formula  case  theory  remark  A_iso(¹⁷⁷Hf) [MHz]  dipolar ¹⁷⁷Hf hyperfine coupling constant T (A∥ = a_iso + 2T) [MHz]
monoclinic HfO2  N_O–Va_O complex, charge 0, spin 1/2, on the O site with 4 Hf at a mean 2.20 Å and the O site with 3 Hf at a mean 2.08 Å, about C1 symmetry, nucleus: Hf with 5 O at 2.05 to 2.25 Å and 1 N at 2.08 Å, 3.44 Å from the atom with the most spin  HSE06 hybrid DFT  hardly checked against measurements for such a metal; the orbital term is left out, and may be large; the isotropic part lacks core polarization  37.0  7.33